r2SCAN+rVV10 run on monoclinic ZrGeCl6 in C2/m, monoclinic finished: volume = 26.1 Å³ per atom
r2SCAN+rVV10 run on C7H13BF3N in P21/m finished: volume = 7.6 Å³ per atom